Hf2SrBaSe12, two-dimensional crystal; rVV10 (remark: doubtful: it includes the strain energy of another functional's geometry); energy of mixing from SrHfSe6 and BaHfSe6 as such sheets 6.023 meV/atom